Calculated properties

LAK on r2SCAN geometries run on amorphous InGaZnO4 (cooled at 3 K/ps), O atom (neighbours Ga at 1.87 Å (which has 4 O), Zn at 1.98 Å (4 O), In at 2.14 Å (5 O), Ga at 2.20 Å (5 O); 2.88 Å from the defect) at an O vacancy holding one H (charge 0; as H on metal; the missing O was bonded to 3 In; nearest metals In at 2.1 Å, In at 2.1 Å, In at 2.2 Å, Zn at 2.9 Å and Ga at 3.5 Å) (remark: not checked against measurements; a learned potential made the glass; it may ionize in a larger cell; this form is never the stable one in HSE06) finished: isotropic ¹⁷O hyperfine coupling = -40.2 MHz, principal ¹⁷O hyperfine value (smallest in size) = -34.4 MHz, principal ¹⁷O hyperfine value (middle in size) = -34.6 MHz, principal ¹⁷O hyperfine value (largest in size) = -51.7 MHz
r2SCAN+rVV10 run on OH-terminated α-cristobalite SiO2(101), 4.9 single SiOH/nm², reaction O-H* + MoCl5 → O-MoCl4* + HCl (first ligand exchange), 1.63 nm² slab cell finished: zero-point correction to the activation barrier (from the adsorbed state) = -0.03 eV, zero-point correction to the transition-state energy (relative to the separated reactants) = 0.00 eV, zero-point correction to the adsorption energy before reaction = 0.03 eV, zero-point correction to the reaction energy (from the separated reactants to the separated products) = -0.12 eV